DFT results

Q: What does MGGAC give for wolframite-type indium niobate (remark: doubtful)?
A: The mean electron mass is 1.22 electron masses.